[RPA@r2SCAN] Ti2CuSn (space group P4/mmm): E_form = -0.28 eV atom⁻¹
[DFT (r2SCAN)] HfSnO4 (space group Cmmm): E_form = -2.81 eV atom⁻¹